{"compound": "BaAu5In2", "space_group": "No. 71", "method": "r2SCAN", "hyperbolic bandwidth [eV]": 0.00, "average interband ε₂ between 800 and 2500 nm": 36}
{"compound": "WIrB4", "space_group": "No. 187", "method": "r2SCAN", "average W Bader charge [e]": 1.00, "average Ir Bader charge [e]": -0.14, "average B Bader charge [e]": -0.21}
{"compound": "Zr2IrZn", "space_group": "No. 38", "method": "r2SCAN", "reflectance trough wavelength [nm]": 400, "reflectance at the dip minimum [%]": 47}
{"compound": "Mg7(PO4)2(OH)8", "space_group": "No. 14", "method": "r2SCAN", "energy above the convex hull [meV/atom]": 0.0, "cohesion energy [eV/atom]": 4.79, "density ρ [g/cm³]": 2.83}